Simulation summary

Q: What does r2SCAN+rVV10 give for rock-salt MnO?
A: The zone-centre transverse optical phonon frequency is 245 cm-1.
As measured, it has a zone-centre TO phonon of 268 cm⁻¹ (298 K, infrared absorption).

Q: What does HSE give for elpasolite Cs$_2$NaFeCl$_6$ (remark: the highest polar mode's)?
A: The zone-centre transverse optical phonon frequency is 246 cm-1.

Q: What does vdW-DF3-opt2 give for rock-salt LiBr (Fm$\bar{3}$m, #225)?
A: The zone-centre transverse optical phonon frequency is 175 cm-1.
When LiBr (Fm-3m) is measured, the zone-centre TO phonon is 170.9 cm⁻¹ (300 K).

Q: What does HSE06+D3 give for orthorhombic gadolinium orthoferrite (remark: the highest polar mode's)?
A: The zone-centre transverse optical phonon frequency is 562 cm-1.

Task: estimate the r2SCAN0 result for rock-salt SnTe (Fm$\bar{3}$m, #225) (remark: negative for an imaginary frequency, so the structure is unstable in this method).
Answer: zone-centre transverse optical phonon frequency -71.3 cm-1
Measurements on it find a zone-centre TO phonon of 3.2 meV (rock salt, 4 K).

Q: What does r2SCANh give for cubic double perovskite Ba$_2$MgWO$_6$ (remark: the highest polar mode's)?
A: The zone-centre transverse optical phonon frequency is 598 cm-1.

Q: What does B3LYP give for zinc-blende CdTe (F-43m)?
A: The zone-centre transverse optical phonon frequency is 126 cm-1.
Experimentally, it has a zone-centre TO phonon of 141 cm⁻¹ (zincblende).

Q: What does BLYP give for zinc-blende GaN (F-43m)?
A: The zone-centre transverse optical phonon frequency is 498 cm-1.
Experimentally, GaN (F-43m) has a zone-centre TO phonon of 555 cm⁻¹ (zincblende, 298 K, Raman).

Q: What does HSE06+D3 give for InTe (Fm$\bar{3}$m, #225)?
A: The zone-centre transverse optical phonon frequency is 96.5 cm-1.

Q: What does r2SCAN0 give for cubic KTaO$_3$ (remark: the highest polar mode's)?
A: The zone-centre transverse optical phonon frequency is 545 cm-1.

Q: What does B3LYP give for rock-salt LiH?
A: The zone-centre transverse optical phonon frequency is 538 cm-1.
As measured, it has a zone-centre TO phonon of 584 cm⁻¹ (table mostly at 300 K).

Q: What does rVV10 give for zinc-blende GaSb?
A: The zone-centre transverse optical phonon frequency is 205 cm-1.
When GaSb (F-43m) is measured, the zone-centre TO phonon is 6.92 THz (cubic).

Q: What does PBE0 give for pyrophanite (MnTiO$_3$) (remark: the highest polar mode's)?
A: The zone-centre transverse optical phonon frequency is 701 cm-1.

Q: What does r2SCAN-L give for clausthalite (PbSe)?
A: The zone-centre transverse optical phonon frequency is 28.4 cm-1.
As measured, it has a zone-centre TO phonon of 44 cm⁻¹ (300 K).

Q: What does PBE+U give for K2CrO4 (Pnma) (remark: the highest polar mode's)?
A: The zone-centre transverse optical phonon frequency is 930 cm-1.

Q: What does r2SCAN+D3 give for CsCl-type TlBr (Pm-3m)?
A: The zone-centre transverse optical phonon frequency is 40.6 cm-1.
As measured, it has a zone-centre TO phonon of 43 cm⁻¹ (infrared reflectivity oscillator fit).